Calculated properties

formula & symmetry & functional & lattice constant a [Å] & lattice constant c [Å] & density [g/cm³] & mean distance to the nearest neighbour [Å] \\
\hline
MnCoSi & P-62m & PBEsol & 5.849 & 3.481 & 6.855 & 2.316 \\